rhombohedral CaAl2GeO6 in R-3 by r²SCAN -> electron effective mass 0.47 m_e